Computed values

amorphous In-Ga-Zn oxide (In:Ga:Zn = 2:1:1), O atom (neighbours Ga at 1.85 Å (which has 4 O), Ga at 1.89 Å (4 O), In at 2.40 Å (6 O); 2.05 Å from the defect) at an O vacancy (charge +1; the missing O was bonded to 1 In, 1 Ga and 1 Zn; nearest metals Zn at 1.7 Å, Ga at 2.0 Å, In at 2.2 Å, Ga at 2.8 Å and Zn at 3.5 Å) by HSE06 on r2SCAN geometries (remark: not checked against measurements; a learned potential made the glass; it may ionize in a larger cell; this form is never the stable one in HSE06) => A_iso(¹⁷O) -40.6 MHz, smallest-magnitude ¹⁷O A-tensor principal component -32.3 MHz, ¹⁷O hyperfine coupling Ayy (intermediate-magnitude principal value) -32.5 MHz, principal ¹⁷O hyperfine coupling constant of largest magnitude -56.9 MHz
reaction Cu(Cp)* → Cu(cyclo[CCHCHCHCH])* + H* on Al-terminated θ-CuAl2(001) by harmonic transition-state theory on RPBE//rev-vdW-DF2 => log10 of the rate constant of the forward reaction in s⁻¹ at 200 °C -5.5, log10 of the rate constant of the forward reaction in s⁻¹ at 300 °C -2.4, log10 of the rate constant of the forward reaction in s⁻¹ at 400 °C -0.2, log10 kb (s⁻¹ per site, unit coverages) at 300 °C 1.3